First-principles data

## Mo3S5Se, sheet
TPSS results
remark: doubtful: it includes the strain energy of another functional's geometry
formation energy from the elements: -0.84 eV per atom

## orthorhombic GeSi2 (No. 44), +1.6% equibiaxial strain in (001)
PW91 results
theoretical Eg (direct): 1.051 eV

## Cs2Ni3CrF12 (R-3m)
PBE+U results
unit-cell parameter a: 7.284 Å
length of lattice vector c: 18.32 Å

## MoTaSe2S2, sheet
GGA-PBEsol results
formation energy from the elements: -0.88 eV per atom

## BaO6BrCl (Cc), +2.4% biaxial strain in the (010) plane, other dimensions held
PBE+D3 results
remark: doubtful
mh* (harmonic average over directions): 5.359 mₑ

## monoclinic PtCoFe (No. 12), +3% equibiaxial strain in (100)
LDA results
density of electronic states g(E) within roughly 0.2 eV on either side of the Fermi level: 1.075 states/eV per atom
spin polarization ratio near the Fermi energy: -57.68 %
maximum spin magnetic moment on a single atom: 2.707 μ_B
E_strained − E_unstrained: 26.34 meV/atom
direction-averaged in-plane stress σip (positive for tension): 11.41 GPa

## monoclinic manganese dibromide (MnBr2) (No. 12), at 1 GPa
r²SCAN+rVV10 results
magnetization M: 0.00 μ_B/atom

## orthorhombic Al2GaAs3 (No. 44)
GGA-PBEsol results
formation energy from the elements: -0.39 eV per atom

## NaCl-type cerium monoxide, -0.5% equibiaxial strain in (111)
SevenNet-0 (machine-learned potential) results
E_strained − E_unstrained: 0.476 meV/atom
direction-averaged in-plane stress σip (positive for tension): -0.983 GPa

## WMoN2 (P-3m1)
PET-OMat-S (machine-learned potential) results
K0: 351 GPa

## orthorhombic SnGeSi4 (No. 44)
GGA-PBE results
remark: doubtful: it includes the strain energy of another functional's geometry
formation energy from the elements: 0.11 eV per atom

## monoclinic W2ZnMgO8 (No. 3), under biaxial strain of +2% in the (001) plane, other dimensions fixed
GGA-PBEsol results
effective mass of electrons: 1.52 mₑ